DFT results

formula  system  method  remark  result
gas-phase reaction Ru(PhEt)(cod) → Ru(PhEt) + cod  PhEt: ethylbenzene, cod: 1,5-cyclooctadiene  PBE0-D3(BJ)  not checked against measurements  bond dissociation enthalpy at 298 K 360.5 kJ/mol; reaction entropy at 298 K and 1 bar 232 J/(mol K)
aluminum nitride  boron atom occupying an aluminum lattice site (B(Al)), charge +1, spin 1/2, about Cs symmetry, nucleus: N with 3 Al at 1.88 to 1.90 Å, with the most spin  HSE06  -  net p spin on the atom (in its PAW sphere) 0.511 electrons
clean Ru(0001)  surface Ru atom (bonded to 9 Ru, and to Ta of the adsorbate; level with the adsorbate-free surface's top heavy atom) beside intact adsorbed Ta(NMe2)5, adsorbate coverage of 0.99 per nm²  r2SCAN on r2SCAN+rVV10 geometries  at best metastable, as a reacted form is lower  Bader charge of Ru (ground state) -0.26 e; Bader charge of Ru (with the core hole, counting its charge) -0.52 e
amorphous Ga-Zn-O with Ga:Zn = 5:1  Ga atom (bonded to 5 O and 1 H; to 4 O without the defect; 1.84 Å from the defect) at an O vacancy holding one H (charge +1; as H on metal; the missing O was bonded to 3 Ga; nearest metals Ga at 1.8 Å, Ga at 2.0 Å, Ga at 2.0 Å, Zn at 3.2 Å and Ga at 3.4 Å)  r2SCAN  not checked against measurements; a learned potential made the glass; includes a lasting rearrangement of the glass; without the cell's charged background, about 0.2 eV higher per unit of positive charge; with the core hole its sign may differ  initial-state Ga 1s binding-energy shift (relative to its element's mean in the defect-free film) 0.43 eV; initial-state Ga 1s binding-energy shift (relative to the same atom without the defect) 0.53 eV